DFT results

| compound | case | theory | remark | quadrupole coupling C_Q of ¹¹⁵In [MHz] |
|---|---|---|---|---|
| amorphous form of InGaZnO₄ | In atom (bonded to 6 O; 2.91 Å from the defect) at interstitial H (charge +1; as a hydroxyl; nearest metals Zn at 2.2 Å, Ga at 2.4 Å, In at 2.7 Å, Ga at 2.8 Å and In at 2.9 Å) | HSE06 on r2SCAN geometries | such values missed their lab check, which had only other elements; a learned potential made the glass | 158 |